Calculations on Cu2 Nb1 Si4 Ti1 (P4mm, tetragonal) with r²SCAN yield a colour CIELAB (L*) of 77, a colour CIELAB (a*) of 4, a colour CIELAB (b*) of 1 and a colour CIELAB (C*) of 4.
With HSE06, we obtain for Ag10 Ge3 S11 (P-1, triclinic) a theoretical band gap of 1.83 eV.
Calculations on Ge1 Hf1 Li4 O6 (C2, monoclinic) with r²SCAN + spin-orbit coupling yield a valence spin splitting of 0.00 meV and a conduction spin splitting of 0.00 meV.
Calculations on Bi5 O9 Sr1 (P1, triclinic) with r²SCAN+rVV10 yield a states at Fermi level with spin-orbit coupling of 0.05 per eV per atom.
With r²SCAN, we obtain for Nb1 Ni2 Sn2 Y1 (Pmn21, orthorhombic) a mean Bader basin volume (Y) of 15.3 Å³, a mean Bader basin volume (Nb) of 16.3 Å³, a mean Bader basin volume (Ni) of 17.2 Å³ and a mean Bader basin volume (Sn) of 25.3 Å³.
With r²SCAN, we obtain for Ti2Ga (P63/mmc) a mean Bader charge (Ti) of 0.84 e and a mean Bader charge (Ga) of -1.68 e.
With r²SCAN+rVV10 shifted to the HSE06 gap, we obtain for Br1 Cd1 Cl3 K2 (Immm, orthorhombic) an onset of direct absorption at 1 per μm of 4.85 eV, a theoretical onset above band gap of 0.64 eV, an onset of direct absorption at 10 per μm of 5.31 eV, a direct absorption at 589 nm of 0.00 per μm and an efficiency of an ideal solar cell 0.5 μm thick by direct absorption of 0.0 %.
With r²SCAN + spin-orbit coupling, we obtain for C16H12K2O6 (P21/c, monoclinic) a valence spin splitting of 0.00 meV, a valence spin splitting coefficient α of 0.00 eV Å, a conduction spin splitting of 0.00 meV and a conduction spin splitting coefficient α of 0.00 eV Å.
With r²SCAN+U, we obtain for Pb2Mo(PO4)(P2O7) (P21/c) a largest spin moment within a sphere of 1.76 μB and a best other order less best altermagnet of -1.7 meV per magnetic atom.
Calculations on Mg3 Mn1 S4 (P-43m, cubic) with r²SCAN yield a formation energy of -1.50 eV per atom.
Calculations on Ca1 Ir1 O6 Sc1 (P-31c, trigonal) with r²SCAN yield a theoretical whole band gap of the insulating spin of 1.02 eV.
Calculations on Br1 Cl1 N2 Sr4 (R-3m, rhombohedral) with r²SCAN yield an electrons per atom (filled shells, N 2p) of 4.9, a band centre from the valence band top (filled shells, N 2p) of -0.31 eV, an electrons per atom (filled shells, Br 4p) of 5.7, a band centre from the valence band top (filled shells, Br 4p) of -4.16 eV, an electrons per atom (filled shells, Cl 3p) of 5.8 and a band centre from the valence band top (filled shells, Cl 3p) of -4.88 eV.